{"compound": "La3CuSiS7", "space_group": "P63", "system": "O substituting for S (site 2 of 3), 1 in 14", "method": "HSE06", "calculated widest gap near the Fermi level [eV]": 3.028, "calculated gap between filled and empty levels [eV]": 3.028}
{"compound": "Pd5Ag2", "space_group": "C2/c", "method": "EAM (force field)", "bulk modulus [GPa]": 164}
{"compound": "AgAu2Mg4Rh", "space_group": "R-3m", "method": "optB88-vdW", "density of states within about 0.4 eV of the Fermi level [states/eV per atom]": 0.329}
{"compound": "Ag2BaSe3SnTe", "space_group": "P1", "system": "cadmium at the silver position (site 1 of 2), 1-in-8 replacement", "method": "HSE06", "remark": "doubtful: it includes the strain energy of another functional's geometry", "substitution energy [eV]": 0.54}